Calculated properties

- Sr$_2$NbO$_4$ (space group I4/mmm): HSE06 c$_{33}$ 242.8 GPa, c$_{44}$ 56.93 GPa, VRH Poisson's ratio 0.306, polycrystalline longitudinal sound velocity 6.321 km/s, aggregate shear-wave velocity V$_S$ 3.341 km/s, Debye temperature from elastic wave velocities 456.0 K